Calculated properties

| Crystal | Space group | Theory | Pressure derivative of the band gap [meV/GPa] | Calculated band-gap deformation potential dE_g/d ln V [eV] | Calculated a_V (lowest direct gap) [eV] | Bulk modulus under hydrostatic loading [GPa] |
|---|---|---|---|---|---|---|
| CsSnS3 | P-1 | r²SCAN+rVV10 | -121 | 1.24 | 0.48 | 10.3 |
| monoclinic Na₄GeSe₄·14H₂O | C2 | r²SCAN+rVV10 | 83.7 | -1.91 | -2.27 | 22.8 |